Simulation summary

Calculations on the (11-20) surface of MgBe2Zn2S5 in R3m (5.5 Å film) with SevenNet-l3i5 (machine-learned potential) yield a surface energy γ of 0.42 J/m^2.
Calculations on the monoclinic Fe4Mn3 (100) surface in No. 12 (8.0 Å thick) with SevenNet-l3i5 (machine-learned potential) yield a surface energy γ of 2.05 J/m^2.